| Crystal | Space group | System | Functional | Remark | E_vac − E_F [eV] | measured |
|---|---|---|---|---|---|---|
| (110)-oriented V3W3N4 surface | P4mm | 6.1 Å film | DFT (r2SCAN) | - | 3.83 | - |
| (100)-oriented LaOsGe3 surface | I4mm | 13.2 Å film | r²SCAN+D3(BJ) | - | 4.16 | - |
| Nb4NiInC2 | P-6m2 | (11-20) surface, 7.8 Å film | hybrid DFT (HSE06) | - | 3.47 | - |
| Nb4V2C3 | - | (10-10) film, about 9 Å thick ({11-20} on the underlying hexagonal axes) | DFT (PBEsol) | - | 3.47 | - |
| CaZnAl | - | (100) film, about 9 Å thick (on the ordered crystal's own axes), with Ga for the outermost Al | DFT (r2SCAN) | - | 3.67 | - |
| (0001)-oriented Cu3Zn surface | P63/mmc | 8.4 Å film | AM05 | - | 4.64 | - |
| (010)-oriented La6SbTe3S2 surface | C2/m | 6.5 Å film | DFT (PBEsol) | - | 2.49 | - |
| CaRu2Ga3 | Cmcm | (110) surface, 18.1 Å film | r²SCAN+SOC | - | 3.84 | - |
| Ta2BSe2 | R-3m | sheet, 2 layers | TASK | doubtful | 5.13 | - |
| Ba2Pt | - | (11-20) film, about 9 Å thick, with Cu for the outermost Pt | hybrid DFT (HSE06) | doubtful: this k-mesh is coarse for a metal | 2.42 | - |
| (100)-oriented BaFeRhP2 surface | I-4m2 | 7.7 Å film | DFT (PBEsol) | - | 4.07 | - |
| (110)-oriented MgAgCuIn surface | F-43m | 9.2 Å film | TM | doubtful: the cells may differ in a second way, such as a distortion that only some of them made, so their differences needn't come from the stated change | 4.17 | - |
| BaSrPtSi | - | (11-20) film, about 11 Å thick (on the ordered crystal's own axes), with La for the outermost Ba | hybrid DFT (HSE06) | - | 3.00 | - |
| Rh3Al | I4/mmm | (100) surface, 7.6 Å film | DFT (r2SCAN) | - | 4.82 | - |
| Sc4TiSb5 | - | (001) film, about 14 Å thick ({100} on the underlying cubic axes), with Y for the outermost Sc | hybrid DFT (HSE06) | - | 3.94 | - |
| (101)-oriented NbIr4Al5 surface | P4/mmm | 8.7 Å film | rVV10 | - | 4.46 | - |
| (11-20)-oriented titanium surface | R-3m | 7.2 Å film | DFT (LDA) | - | 3.28 | Ti (P63/mmc): work function = 4.1 eV (polycrystal, preferred literature value) |
| Y2Pd2In | - | (100) film, about 8 Å thick, with Ge for the outermost Pd | hybrid DFT (HSE06) | - | 3.51 | - |
| (001)-oriented Ti2Fe3Pt4 surface | C2/m | 15.3 Å film | DFT (r2SCAN) | doubtful | 4.22 | - |
| Nb4Mo3Cr | P4/mmm | (110) surface, 11.2 Å film | rev-vdW-DF2 | - | 4.71 | - |
| (001)-oriented La4YSe5 surface | I4/m | 9.0 Å film | HSE12s | - | 2.22 | - |
| Sc2BiS | R-3m | (11-20) surface, 3.8 Å film | hybrid DFT (HSE06) | - | 3.58 | - |
| (10-10)-oriented ThPtIn surface | P-62m | 19.5 Å film | N12 | - | 2.84 | - |
| (110)-oriented IrRh4 surface | I4/m | 8.5 Å film | r²SCAN+D3(BJ)-ATM | - | 4.61 | - |